[r2SCAN on r2SCAN+rVV10 geometries] (101) face of alpha-cristobalite SiO₂ carrying 4.9 hydroxyls per square nanometre as single silanols, O atom (in C6H15HfO3; bonded to C and Hf; one of 3 alike) of the adsorbed product of the step O-H* + Hf(OEt)4 → O-Hf(OEt)3* + EtOH, θ = 0.61 nm⁻² (remark: the product may have lower forms): ground-state partial charge on O from Bader analysis = -1.21 e, Bader charge of O with the core hole (hole charge included) = -0.69 e, extra electrons in the adsorbate's Bader volumes with the core hole relative to the ground state (overestimate of charge transfer) = 0.12, difference between the highest and lowest initial-state O 1s shifts of like atoms = 0.29 eV
[DFT-r2SCAN] baddeleyite-type HfO₂, native O interstitial, charge 0, on the O site with 3 Hf at 2.04 to 2.14 Å, atom: O with 1 O at 1.49 Å and 3 Hf at 2.15 to 2.28 Å, bonded to the defect's own O: ground-state q_Bader(O) = -0.71 e, shift in the QTAIM atomic charge of O from its value in the defect-free crystal = 0.58 e